Computed values

We ran r2SCAN+rVV10 on a single Sb adatom at a square-microfacet (A-type) step on the Pt(111) surface (remark: not checked against measurements; the slab's magnetism may be an artefact) and found that its E_ads at the step foot (vs. free atom, negative = bound) is -5.627 eV.